First-principles data

Formula	Symmetry	Case	Functional	Remark	Isotropic hyperfine parameter a for ¹⁷O [MHz]	Electron–nuclear dipolar coupling constant T for ¹⁷O (A∥ = A$_{iso}$ + 2T) [MHz]	C$_{Q}$(¹⁷O) [MHz]	N↑ − N↓ in the atom's Voronoi cell [electrons]
polar orthorhombic hafnium(IV) oxide	Pca2$_{1}$	complex formed by zirconium on the hafnium site and scandium on the hafnium site ($\mathrm{Zr_{Hf}}$–$\mathrm{Sc_{Hf}}$), charge 0, spin 1/2, about C1 symmetry, nucleus: O with 1 Zr at 2.02 Å, 1 Hf at 2.10 Å and 1 Sc at 2.16 Å, 2.69 Å from the atom with the most spin	PBEsol on HSE06 geometries	the electron may be partly the host's own	-3.71	-11.6	-0.50	0.074